Q: What does PBEsol ΔSCF on r2SCAN+rVV10 geometries give for a C atom (bonded to 3 F and C) of intact adsorbed CF3COOH on amorphous HfO2 with 6.7 OH groups/nm² (areal coverage of 0.84 per square nanometer) (remark: its lab check passed, but had no case like this; one small patch, and a learned potential made the glass; at best metastable, as a reacted form is lower; a bond of the surface opens)?
A: The C 1s XPS binding energy referred to the vacuum level of the surface before adsorption and calibrated to a single measured peak is 296.43 eV.

Task: estimate the PBEsol ΔSCF on r2SCAN+rVV10 geometries result for a C atom (in C6H6, which has no bond to the surface; bonded to H and 2 C; one of 6 alike) of reacted Mo(C6H6)2 (split into C6H6Mo (on O and Ru) and C6H6 (with no bond to the surface)) on Ru(0001)-p(2×2)-O (θ = 1/4, hcp sites) (areal coverage of 0.99 per square nanometer) (remark: its lab check passed, but had no case like this; other products may be lower; a charge-transfer final state, so the main line may lie higher).
Answer: C 1s binding energy (referenced to the Fermi level, calibrated to one measured line) 284.39 eV

Task: estimate the r2SCAN ΔSCF on r2SCAN+rVV10 geometries result for a C atom (bonded to H, 2 C and Hf; one of 10 alike) of intact adsorbed HfCp2Me2 on Mo(110), with half a layer of O in threefold hollows (2×1) (coverage 0.89 per nm²) (remark: its lab check passed, but had no case like this; at best metastable, as a reacted form is lower; the hole is probably overscreened in this small cell; a charge-transfer final state, so the main line may lie higher).
Answer: C 1s binding energy (referenced to the Fermi level, calibrated to one measured line) 285.39 eV

Q: What does PBEsol ΔSCF on r2SCAN+rVV10 geometries give for a C atom (in C6H6N; bonded to H and 2 C; one of 5 alike) of the adsorbed product of the step OH* + aniline → NHPh* + H2O on amorphous SiO2 with 4.1 OH groups/nm² (areal coverage of 0.69 per square nanometer) (remark: its lab check passed, but had no case like this; one small patch, and a learned potential made the glass; the surface is metastable, as it has a lower form; the product may have lower forms)?
A: The C 1s XPS binding energy referred to the vacuum level of the surface before adsorption and calibrated to a single measured peak is 289.98 eV.

Q: What does RPBE ΔSCF on r2SCAN+rVV10 geometries give for a C atom (bonded to 2 C, and to 3 W of the surface; one of 2 alike) of intact adsorbed 3-hexyne on bare W(110) (coverage 0.88 per nm²) (remark: its lab check passed, but had no case like this)?
A: The C 1s binding energy (referenced to the Fermi level, calibrated to one measured line) is 284.10 eV.

Q: What does HSE06 ΔSCF on r2SCAN+rVV10 geometries give for a C atom (in C5H3F6O2; bonded to H, O and 2 C) of reacted hexafluoroacetylacetone (enol) (turned into C5H3F6O2 (with H from the slab, on Si)) on H/Si(111) (1 ML, one H on each top Si) (areal coverage of 0.87 per square nanometer) (remark: its lab check passed, but had no case like this; other products may be lower)?
A: The C 1s XPS binding energy referred to the vacuum level of the surface before adsorption and calibrated to a single measured peak is 292.06 eV.

Task: estimate the RPBE ΔSCF on r2SCAN+rVV10 geometries result for a C atom (bonded to 3 H and Si; C-Si 1.89 Å) of intact adsorbed SiMe3(NHSiMe3) on Rh(111) (clean surface) (areal coverage of 1.01 per square nanometer) (remark: its lab check passed, but had no case like this; at best metastable, as a reacted form is lower).
Answer: C 1s binding energy (referenced to the Fermi level, calibrated to one measured line) 283.33 eV

Q: What does RPBE ΔSCF on r2SCAN+rVV10 geometries give for a C atom (in C2H5Zn; bonded to 2 H, C and Zn, and to Ni of the surface) of reacted ZnEt2 (split into C2H5Zn (on Ni and Si) and C2H5 (on Si)) on bare, unpassivated NiSi(010) (space group No. 62, Pnma setting, b shortest) (areal coverage of 0.44 per square nanometer) (remark: its lab check passed, but had no case like this; the thin slab distorts; the surface is metastable, as it has a lower form; other products may be lower)?
A: The C 1s binding energy (referenced to the Fermi level, calibrated to one measured line) is 283.48 eV.

Q: What does r2SCAN ΔSCF on r2SCAN+rVV10 geometries give for a C atom (in CH3O3S; bonded to 3 H and S) of reacted MeSO3H (split into CH3O3S (on Si) and H (on N)) on amorphous Si3N4 surface with 4.3 NH2 and 4.3 NH groups per nm² (areal coverage of 0.86 per square nanometer) (remark: its lab check passed, but had no case like this; one small patch, and a learned potential made the glass; the surface is metastable, as it has a lower form; other products may be lower)?
A: The C 1s XPS binding energy referred to the vacuum level of the surface before adsorption and calibrated to a single measured peak is 290.71 eV.

Task: estimate the PBEsol ΔSCF on r2SCAN+rVV10 geometries result for a C atom (in C3H9Si; bonded to 3 H and Si; one of 3 alike) of the adsorbed product of the step SiMe3(NMe2) → SiMe3* + NMe2* on Pd(111) (clean surface) (areal coverage of 0.95 per square nanometer) (remark: its lab check passed, but had no case like this; the product may have lower forms).
Answer: C 1s binding energy (referenced to the Fermi level, calibrated to one measured line) 283.36 eV

Q: What does PBEsol ΔSCF on r2SCAN+rVV10 geometries give for a C atom (bonded to H and 2 N) of intact adsorbed imidazole on amorphous Al2O3 with 7.2 OH groups/nm² (areal coverage of 0.90 per square nanometer) (remark: one small patch, and a learned potential made the glass; the surface is metastable, as it has a lower form)?
A: The C 1s XPS binding energy referred to the vacuum level of the surface before adsorption and calibrated to a single measured peak is 292.41 eV.

Task: estimate the RPBE ΔSCF on r2SCAN+rVV10 geometries result for a C atom (in C6H14NSi; bonded to 3 H and C; one of 4 alike) of reacted SiH3(NiPr2) (split into C6H14NSi (on Ir) and 3 × H (on Ir)) on Ir(111) (clean surface) (areal coverage of 0.98 per square nanometer) (remark: its lab check passed, but had no case like this; other products may be lower; the hole is probably overscreened in this small cell; a charge-transfer final state, so the main line may lie higher).
Answer: C 1s binding energy (referenced to the Fermi level, calibrated to one measured line) 284.73 eV

Q: What does RPBE ΔSCF on r2SCAN+rVV10 geometries give for a C atom (bonded to O and 3 C; one of 4 alike) of gaseous tetrakis(tert-butoxo)hafnium (Hf(OtBu)4) (free gas-phase molecule) (remark: its lab check passed, but lacked some of these elements)?
A: The binding energy E_b of the carbon 1s level with respect to the vacuum level on a scale anchored to one measured peak is 291.65 eV and the C 1s chemical shift referenced to the carbon atom bonded to 4 H in the free CH4 molecule is 0.81 eV.

Q: What does PBEsol ΔSCF on r2SCAN+rVV10 geometries give for a C atom (bonded to O and Co, and to O of the surface) of intact adsorbed CoCp(CO)2 on clean amorphous InGaZnO4 surface (areal coverage of 0.86 per square nanometer) (remark: its lab check passed, but had no case like this; one small patch, and a learned potential made the glass; a bond of the surface opens; less sure, as electrons probably drifted into a level that the hole pulls down)?
A: The C 1s XPS binding energy referred to the vacuum level of the surface before adsorption and calibrated to a single measured peak is 293.20 eV.

Task: estimate the RPBE ΔSCF on r2SCAN+rVV10 geometries result for a C atom (bonded to H and 2 C) of intact adsorbed pyrrole on clean (001) face of TiSi2 in the C54 structure (areal coverage of 0.64 per square nanometer) (remark: its lab check passed, but had no case like this; the thin slab distorts; the surface is metastable, as it has a lower form).
Answer: C 1s binding energy (referenced to the Fermi level, calibrated to one measured line) 284.52 eV

Q: What does PBEsol ΔSCF on r2SCAN+rVV10 geometries give for a C atom (bonded to 3 H and C; one of 3 alike) of intact adsorbed GaEt3 on O/TiN(111) (1 ML in bulk-continuation N sites, 1/3 of the O present as OH) (areal coverage of 1.08 per square nanometer) (remark: its lab check passed, but had no case like this; an idealized termination; the hole is probably overscreened in this small cell)?
A: The C 1s binding energy (referenced to the Fermi level, calibrated to one measured line) is 284.97 eV.

Q: What does PBEsol ΔSCF on r2SCAN+rVV10 geometries give for a C atom (in C6H18HfN3; bonded to 3 H and N; one of 6 alike) of the adsorbed product of the step O-H* + Hf(NMe2)4 → O-Hf(NMe2)3* + HNMe2 on OH/H-terminated Ge(100)-(2×1) (one of each per dimer, all OH on the same side of the dimer row) (areal coverage of 0.78 per square nanometer) (remark: its lab check passed, but had no case like this; the product may have lower forms)?
A: The C 1s XPS binding energy referred to the vacuum level of the surface before adsorption and calibrated to a single measured peak is 290.21 eV.

Task: estimate the HSE06 ΔSCF on r2SCAN+rVV10 geometries result for a C atom (bonded to 3 H and C; one of 2 alike) of gaseous ethane (C2H6) (isolated molecule).
Answer: binding energy E_b of the carbon 1s level with respect to the vacuum level on a scale anchored to one measured peak 290.73 eV and C 1s chemical shift referenced to the carbon atom bonded to 4 H in the free CH4 molecule -0.11 eV

Task: estimate the r2SCAN ΔSCF on r2SCAN+rVV10 geometries result for a C atom (bonded to 3 H and N; one of 4 alike) of intact adsorbed SiH2(NMe2)2 on bare NiAl(110) (coverage 1.08 per nm²) (remark: its lab check passed, but had no case like this; the hole is probably overscreened in this small cell).
Answer: C 1s binding energy (referenced to the Fermi level, calibrated to one measured line) 286.16 eV

Task: estimate the PBEsol ΔSCF on r2SCAN+rVV10 geometries result for a C atom (in C2H6In; bonded to 3 H and In; one of 2 alike) of reacted InMe3 (split into C2H6In (on O) and CH3 (on Zn)) on hydroxylated wurtzite ZnO(0001), with 5.6 bridging OH per nm² (coverage 0.92 per nm²) (remark: its lab check passed, but had no case like this; the slab has an unscreened polarization field; the slab's own field lowers the top's lines by roughly 0.2 eV against the substrate's; other products may be lower).
Answer: C 1s XPS binding energy referred to the vacuum level of the surface before adsorption and calibrated to a single measured peak 287.04 eV